Computed values

lone Co adatom on two epitaxial Mo monolayers strained to the in-plane lattice of the underlying Ta(110)
functional: r2SCAN+rVV10
remark: the added element's arrangement is assumed
distance to the closest Mo atom at the transition state for the easiest surface hop: 2.39 angstrom
adatom height at the transition state of the easiest hop, relative to the clean surface's outermost atom: 1.83 angstrom
Bader charge at the saddle point of the lowest-barrier hop: -0.22 e
adatom local spin magnetic moment, magnitude, by Hirshfeld analysis at the saddle of the minimum-barrier hop: 1.99 μ_B